PBEsol on r²SCAN geometries run on rearranged form of amorphous HfO2 with F, then modified (added HF: 1.7 per nm²), recoil ejection of H2O from the surface, H₂O with 1 O-Hf bond to the surface given a translational kick straight out along the normal, its O starting 0.58 Å under the highest atom, in a 1.19 nm² cell at 0 K (remark: not checked against measurements; a learned potential made the glass) finished: single-point removal energy of neutral H₂O with no geometry optimization = 1.72 eV
r²SCAN run on initially bare Al(111), then modified (added Br: 1.2 per nm²), recoil ejection of AlBr from the surface, kick along the outward normal to the group AlBr as a whole, which has 6 Al-Al bonds to the surface and whose Al lies 2.37 Å below the highest atom, 0.83 nm² cell at 0 K (remark: this method missed its lab check on differences between elements' cohesive energies) finished: single-point removal energy of neutral AlBr with no geometry optimization = 2.49 eV
PBEsol on r²SCAN geometries run on initially bare monoclinic ZrO2(-111), then modified (O replaced by 2 F: 0.8 per nm²), recoil ejection of F from the surface, kick along the outward normal to the F atom, which has 2 F-Zr bonds to the surface and lies 0.18 Å below the highest atom, 1.33 nm² cell at 0 K (remark: not checked against measurements) finished: frozen-geometry removal energy E_rem of neutral F = 7.45 eV
HSE06 on r²SCAN geometries run on α-cristobalite SiO₂(101) with 2.4 trimethylsilyl ether groups/nm² and 2.4 OH/nm², recoil ejection of OH from the surface, OH with 1 O-Si bond to the surface given a translational kick straight out along the normal, its O starting 4.38 Å under the highest atom, in a 1.63 nm² cell at 0 K (remark: not checked against measurements) finished: single-point removal energy of neutral OH with no geometry optimization = 5.94 eV
r²SCAN run on Ge(100)-(2×1) with 0.5 ML SH and 0.5 ML H, one of each on every dimer, SH on the same side of every dimer in the row, recoil ejection of H from the surface, H recoil perpendicular to and away from the surface, site 0.89 Å below the outermost atom, 1 H–Ge surface bond, cell area 1.28 nm², 0 K (remark: this method missed its lab check on differences between elements' cohesive energies) finished: frozen-geometry removal energy E_rem of neutral H = 3.16 eV
r²SCAN+rVV10 on r²SCAN geometries run on AlN(0001), with NH2 on three in four of the top Al atoms and NH3 on the rest, recoil ejection of H from the surface, kick along the outward normal to the H atom, which has 1 H-N bond to the surface and is outermost, 1.00 nm² cell at 0 K (remark: not checked against measurements) finished: frozen-geometry removal energy E_rem of neutral H = 4.99 eV
r²SCAN+rVV10 on r²SCAN geometries run on Si(110), with one H on each top Si atom, then modified (added HCl: 2.4 per nm²), recoil ejection of SiHCl2 from the surface, kick along the outward normal to the group SiHCl2 as a whole, which has 1 Si-Si bond to the surface and whose Si lies 1.19 Å below the highest atom, 1.25 nm² cell at 0 K (remark: the same calculation in r2SCAN missed its lab check on differences between elements' cohesive energies) finished: single-point removal energy of neutral SiHCl₂ with no geometry optimization = 3.24 eV
RPBE on r²SCAN geometries run on bare (110)-oriented GaP surface, recoil ejection of P from the surface, PKA: P with 4 P–Ga bonds to the surface, depth from topmost atom: 2.13 Å, direction: outward normal, cell: 1.25 nm², temperature: 0 K (remark: not checked against measurements) finished: frozen-geometry removal energy E_rem of neutral P = 6.21 eV